Computed values

hybrid DFT (HSE06) run on silicon-I, substitutional nitrogen complexed with a silicon vacancy, charge 0, spin 1/2, about Cs symmetry, nucleus: N with 3 Si at 1.83 Å, part of the defect, 4.41 Å from the atom with the most spin finished: ¹⁴N principal hyperfine coupling constant (smallest in magnitude) = 0.14 MHz, ¹⁴N A-tensor eigenvalue of intermediate magnitude = 0.17 MHz, largest-magnitude principal value of the ¹⁴N hyperfine tensor = 0.83 MHz, core contribution to A_iso(¹⁴N) = -0.19 MHz
hybrid DFT (HSE06) run on β-silicon nitride [P6_3/m], carbon incorporated on the silicon sublattice, charge +1, spin 1/2, about Cs symmetry, nucleus: N with 3 Si at 1.73 to 1.75 Å, 2.77 Å from the atom with the most spin, mean of 2 alike finished: ¹⁴N principal hyperfine coupling constant (smallest in magnitude) = 2.59 MHz, ¹⁴N A-tensor eigenvalue of intermediate magnitude = 2.60 MHz, largest-magnitude principal value of the ¹⁴N hyperfine tensor = 14.3 MHz, core contribution to A_iso(¹⁴N) = -3.71 MHz
hybrid DFT (HSE06) run on wurtzite aluminum nitride [P6_3mc], phosphorus incorporated on the aluminum sublattice, charge -3, spin 1/2, about C1 symmetry, nucleus: N with 3 Al at 1.79 to 1.80 Å, 2.65 Å from the atom with the most spin (remark: this charge is never the stable one) finished: ¹⁴N principal hyperfine coupling constant (smallest in magnitude) = 26.9 MHz, ¹⁴N A-tensor eigenvalue of intermediate magnitude = 27.0 MHz, largest-magnitude principal value of the ¹⁴N hyperfine tensor = 47.3 MHz, core contribution to A_iso(¹⁴N) = -6.33 MHz
hybrid DFT (HSE06) run on 4H-silicon carbide, interstitial nitrogen atom complexed with an interstitial oxygen atom, 4H polytype, charge 0, spin 1/2, about Cs symmetry, nucleus: N with 1 C at 1.35 Å and 2 Si at 1.72 to 1.83 Å, part of the defect and with the most spin (remark: this charge is never the stable one) finished: ¹⁴N principal hyperfine coupling constant (smallest in magnitude) = -5.72 MHz, ¹⁴N A-tensor eigenvalue of intermediate magnitude = -5.85 MHz, largest-magnitude principal value of the ¹⁴N hyperfine tensor = 54.2 MHz, core contribution to A_iso(¹⁴N) = -20.0 MHz
hybrid DFT (HSE06) run on wurtzite gallium(III) nitride, boron incorporated on the gallium sublattice complexed with the nitrogen self-interstitial, charge +2, spin 1/2, about Cs symmetry, nucleus: N with 2 N at 1.39 Å and 1 B at 1.45 Å, part of the defect and with the most spin finished: ¹⁴N principal hyperfine coupling constant (smallest in magnitude) = 4.31 MHz, ¹⁴N A-tensor eigenvalue of intermediate magnitude = 4.48 MHz, largest-magnitude principal value of the ¹⁴N hyperfine tensor = 105 MHz, core contribution to A_iso(¹⁴N) = -34.1 MHz
hybrid DFT (HSE06) run on h-boron nitride, missing boron atom, at the measured lattice, charge -2, spin 1/2, about Cs symmetry, nucleus: N with 3 B at 1.43 to 1.47 Å, 2.47 Å from the atom with the most spin, mean of 2 alike finished: ¹⁴N principal hyperfine coupling constant (smallest in magnitude) = 6.20 MHz, ¹⁴N A-tensor eigenvalue of intermediate magnitude = 6.23 MHz, largest-magnitude principal value of the ¹⁴N hyperfine tensor = 9.81 MHz, core contribution to A_iso(¹⁴N) = -0.99 MHz
hybrid DFT (HSE06) run on Si2N2O [Cmc21], Al on Si's site next to a vacancy of N, charge -1, spin 1/2, about C1 symmetry, nucleus: N with 3 Si at 1.70 to 1.74 Å, 1.74 Å from the atom with the most spin finished: ¹⁴N principal hyperfine coupling constant (smallest in magnitude) = 24.1 MHz, ¹⁴N A-tensor eigenvalue of intermediate magnitude = 24.6 MHz, largest-magnitude principal value of the ¹⁴N hyperfine tensor = 30.9 MHz, core contribution to A_iso(¹⁴N) = -1.45 MHz
hybrid DFT (HSE06) run on monoclinic hafnia [P2_1/c], interstitial nitrogen atom complexed with an interstitial nitrogen atom, charge -1, spin 1/2, about Ci symmetry, nucleus: N with 1 N at 1.16 Å and 3 Hf at 2.12 to 2.82 Å, part of the defect and with the most spin, mean of 2 alike finished: ¹⁴N principal hyperfine coupling constant (smallest in magnitude) = -15.4 MHz, ¹⁴N A-tensor eigenvalue of intermediate magnitude = -15.7 MHz, largest-magnitude principal value of the ¹⁴N hyperfine tensor = 44.2 MHz, core contribution to A_iso(¹⁴N) = -18.9 MHz
hybrid DFT (HSE06) run on monoclinic zirconium dioxide, nitrogen incorporated on the oxygen sublattice complexed with an interstitial hydrogen atom, charge +1, spin 1/2, on the O site with 3 Zr at a mean 2.09 Å, about C1 symmetry, nucleus: N with 1 H at 1.03 Å and 3 Zr at 2.21 to 2.37 Å, part of the defect and with the most spin (remark: this charge is never the stable one) finished: ¹⁴N principal hyperfine coupling constant (smallest in magnitude) = -13.6 MHz, ¹⁴N A-tensor eigenvalue of intermediate magnitude = -14.6 MHz, largest-magnitude principal value of the ¹⁴N hyperfine tensor = 100 MHz, core contribution to A_iso(¹⁴N) = -38.0 MHz
hybrid DFT (HSE06) run on rutile germania [P4_2/mnm], nitrogen incorporated on the oxygen sublattice complexed with an interstitial hydrogen atom, charge +1, spin 1/2, about Cs symmetry, nucleus: N with 3 Ge at 1.90 to 1.95 Å, part of the defect and with the most spin finished: ¹⁴N principal hyperfine coupling constant (smallest in magnitude) = -7.28 MHz, ¹⁴N A-tensor eigenvalue of intermediate magnitude = -7.67 MHz, largest-magnitude principal value of the ¹⁴N hyperfine tensor = 120 MHz, core contribution to A_iso(¹⁴N) = -43.4 MHz
hybrid DFT (HSE06) run on B4 zinc(II) oxide, interstitial nitrogen atom, charge +1, spin 1, about Cs symmetry, nucleus: N with 1 O at 1.25 Å and 2 Zn at 2.07 Å, part of the defect and with the most spin finished: ¹⁴N principal hyperfine coupling constant (smallest in magnitude) = -15.3 MHz, ¹⁴N A-tensor eigenvalue of intermediate magnitude = 28.1 MHz, largest-magnitude principal value of the ¹⁴N hyperfine tensor = 43.2 MHz, core contribution to A_iso(¹⁴N) = -32.6 MHz
hybrid DFT (HSE06) run on bixbyite indium(III) oxide [Ia-3], fluorine incorporated on the oxygen sublattice complexed with nitrogen incorporated on the oxygen sublattice, charge +1, spin 1/2, about C1 symmetry, nucleus: N with 4 In at 2.11 to 2.54 Å, part of the defect and with the most spin finished: ¹⁴N principal hyperfine coupling constant (smallest in magnitude) = -13.3 MHz, ¹⁴N A-tensor eigenvalue of intermediate magnitude = -13.5 MHz, largest-magnitude principal value of the ¹⁴N hyperfine tensor = 98.4 MHz, core contribution to A_iso(¹⁴N) = -38.8 MHz